DFT results

| formula | case | functional | remark | result |
|---|---|---|---|---|
| electron-attachment-induced cleavage of vapor-phase ScOBr into neutral ScO and the atomic bromine anion | - | r²SCAN-D4//ωB97X-D3(BJ) | not checked against measurements | thermochemical threshold energy at 0 K 0.93 eV |
| gaseous ReBr(CO)5 | - | PBE0-D3(BJ) | - | Re-Br distance (centre to ligand) 2.607 Å; shortest Re-C distance (centre to ligand) 1.926 Å; longest Re-C distance (centre to ligand) 2.002 Å; intrinsic atomic orbital charge on the central Re 0.44 e; Bader charge on the central Re 1.36 e |
| gaseous ZnMe(SiH3) | name: methyl(silyl)zinc | ωB97M-V//ωB97X-D3(BJ) | the ion is at best metastable | Zn 4s share of the extra electron's orbital in the relaxed anion 30 %; Si 3p share of the extra electron's orbital in the relaxed anion 11 %; C 2p share of the extra electron's orbital in the relaxed anion 6 %; H 1s share of the extra electron's orbital in the relaxed anion 5 %; Si 3s share of the extra electron's orbital in the relaxed anion 5 %; share of the extra electron's orbital in the relaxed anion that lies outside the free atoms' occupied shells 40 % |
| amorphous multicomponent oxide with In, Ga and Zn cations in a mole ratio of 3:2:1 | O atom (bonded to 1 In, 1 Ga and 1 Zn; 3.07 Å from the defect) at an O vacancy holding one H (charge +1; as H on metal; the missing O was bonded to 3 In and 1 Ga; nearest metals In at 1.9 Å, In at 2.2 Å, In at 2.6 Å, Ga at 2.7 Å and In at 3.8 Å) | LAK on r²SCAN geometries | such values missed their lab check; a learned potential made the glass | quadrupole coupling C_Q of ¹⁷O 5.05 MHz |
| TaNBr3(a) + H(a) → TaNBr2(a) + HBr(a) on an ε-TaN(10-11) slab terminated by N atoms | - | r²SCAN+rVV10//rev-vdW-DF2 | the same calculation in rev-vdW-DF2 missed its lab check; only an estimate, as no saddle converged | activation barrier from the separately adsorbed reactants 2.47 eV |
| a-Si3N4 with an areal density of 4.3 per nm² for NH2 and 4.3 per nm² for NH | reaction Ru(PhEt)(Et-chd) → Ru(PhEt)* + Et-chd (Ru(PhEt)(Et-chd) = (1-ethyl-1,4-cyclohexadiene)(ethylbenzene)ruthenium) at a full inhibitor layer of acetylacetone (enol) (bound by Hacac + NH2* → C5H7O2* + NH3; 3.4 per nm²), less one molecule per cell,, A = 1.16 nm² per cell | r²SCAN+rVV10 | not checked against measurements; from a constrained structure, not a true saddle; its edge-sharing tetrahedra may be unusually reactive; one patch of a glass that a learned potential made; the slab has a lower form | transition-state energy (relative to the separated reactants) 0.16 eV; activation barrier (from the adsorbed state) 1.01 eV; shift of the transition-state energy by the inhibitor (inhibited less uninhibited surface, each at its best site) -0.92 eV |
| α-quartz silica | (H_i + As_Si) complex, charge -1, spin 1/2, about C1 symmetry, nucleus: O with 1 H at 0.97 Å and 1 Si at 1.60 Å, 3.01 Å from the atom with the most spin | DFT-HSE06 | this charge is never the stable one | principal ¹⁷O hyperfine value (smallest in size) -3.28 MHz; principal ¹⁷O hyperfine value (middle in size) -3.44 MHz; principal ¹⁷O hyperfine value (largest in size) -9.53 MHz; core-polarization part of the isotropic ¹⁷O hyperfine coupling 1.41 MHz |
| low-density amorphous InGaZnO4 (4.75 g/cm³) | 11 O atoms (those within 4 Å of the defect) at interstitial H (charge -1; as H on metal; nearest metals Zn at 1.6 Å, In at 2.1 Å, Zn at 2.1 Å, Ga at 3.0 Å and In at 3.2 Å) | DFT-r2SCAN | not checked against measurements; a learned potential made the glass; usually not the lowest form at this charge; without the cell's charged background, about 0.2 eV higher per unit of positive charge | mean initial-state O 1s binding-energy shift (relative to the same atoms without the defect) -0.19 eV |
| amorphous multicomponent oxide with In, Ga and Zn cations in a mole ratio of 3:1:2 | O atom (bonded to 1 In, 1 Ga and 1 Zn; 2.93 Å from the defect) at an O vacancy (charge 0; the missing O was bonded to 1 In and 3 Zn; nearest metals In at 1.7 Å, Zn at 2.0 Å, Zn at 2.3 Å, Zn at 2.5 Å and Zn at 3.4 Å) | HSE06 on r²SCAN geometries | such values missed their lab check; a learned potential made the glass; it may ionize in a larger cell | quadrupole coupling C_Q of ¹⁷O 5.80 MHz |
| the reaction CH2OH* → HCHO* + H* on Si-terminated Mo5Si3(110) | - | harmonic transition-state theory on RPBE//rev-vdW-DF2 | - | log10 of the forward rate constant in s⁻¹ (200 °C) 7.5; log10 of the forward rate constant in s⁻¹ (300 °C) 8.4; log10 of the forward rate constant in s⁻¹ (400 °C) 9.1; log10 of the backward rate constant in s⁻¹ (300 °C, per site at unit coverages) 1.1 |
| amorphous In-Ga oxide (In:Ga = 3:1) | O atom (bonded to 3 In; 2.72 Å from the defect) at an O vacancy holding one H (charge -1; as H on metal; the missing O was bonded to 3 In and 1 Ga; nearest metals In at 2.1 Å, Ga at 2.2 Å, In at 2.5 Å, In at 2.7 Å and In at 3.7 Å) | HSE06 on r²SCAN geometries | such values missed their lab check; a learned potential made the glass; it may ionize in a larger cell; metals trap two of the electrons, and in HSE06 such forms are almost never as stable as charge +1 | quadrupole coupling C_Q of ¹⁷O 5.78 MHz |
| intermediate in the aqueous cleavage of the Si-Si bond of SiH2(OH)-SiH2CH3 (a cluster model of carbon-doped silicon) by OH⁻ | 3 further explicit waters, etchant at 1 mol/L, associative path; at this point: adduct | B3LYP-D4/C-PCM | - | Si-Si distance (bond to the leaving group) 2.365 Å |